Simulation summary

Calculations on a substrate-free HfO2 film 6 cation layers thick, cut parallel to the (-111) plane of the monoclinic P21/c crystal (1 Hf of the outermost cation layer replaced by Be, with 1 O vacancy, per 44 Å² cell, no adsorbates) with r2SCAN+rVV10 (remark: not checked against measurements) yield a mean effective coordination number of Be of 3.0, a mean bond length of Be of 1.575 Å, a mean Bader charge of Be of 1.73 e, a shortest distance from Be to O vacancy of 2.57 Å and a mean change in the bond vectors far from the dopants of 0.01 Å.